Simulation summary

Task: estimate the DFT-PBEsol result for the (010) surface of CdZnO2 [Pmc21] (18.0 Å film).
Answer: average nearest-neighbor distance ⟨d_NN⟩ 2.011 Å, distance between the top and bottom atomic planes of the slab 15.86 Å and shortest interatomic distance 1.942 Å

Q: What does DFT-PBEsol give for a (10-10)-oriented film of magnesium oxide (about 12 Å thick, with Ni for the outermost Mg)?
A: The average nearest-neighbor distance ⟨d_NN⟩ is 1.946 Å, the distance between the outermost atomic planes is 9.697 Å and the substituent–host NN distance in the slab is 1.845 Å.

Task: estimate the PBE+D3(BJ) result for a sheet of InS [P63/mmc] (4 layers).
Answer: average nearest-neighbor distance ⟨d_NN⟩ 2.533 Å, distance between the outermost atomic planes 29.39 Å and avg. interlayer spacing 8.071 Å

Q: What does DFT-PBE give for a (001)-oriented rhenium ditelluride surface [Pa-3] (9.8 Å film)?
A: The average nearest-neighbor distance ⟨d_NN⟩ is 2.639 Å, the distance between the top and bottom atomic planes of the slab is 8.221 Å and the shortest interatomic distance is 2.579 Å.

Q: What does DFT (LDA) give for a (100)-oriented InGa2Sb3 surface [I-4m2] (6.6 Å film)?
A: The average nearest-neighbor distance ⟨d_NN⟩ is 2.665 Å, the distance between the top and bottom atomic planes of the slab is 5.037 Å and the shortest interatomic distance is 2.627 Å.

Q: What does DFT-PBEsol give for a (100)-oriented tetragonal hafnium oxide surface (8.9 Å film) (remark: doubtful)?
A: The average nearest-neighbor distance ⟨d_NN⟩ is 2.058 Å and the shortest interatomic distance is 2.012 Å.

Task: estimate the PBE+D3(BJ) result for a 2D sheet of Hf2Zr2S5Se3 [Cm] (2 layers).
Answer: average nearest-neighbor distance ⟨d_NN⟩ 2.573 Å, distance between the outermost atomic planes 9.209 Å and avg. interlayer spacing 5.923 Å

Task: estimate the DFT (LDA) result for a (110)-oriented zirconium silicate surface [I41/amd] (9.3 Å film).
Answer: average nearest-neighbor distance ⟨d_NN⟩ 1.712 Å, distance between the top and bottom atomic planes of the slab 8.824 Å and shortest interatomic distance 1.618 Å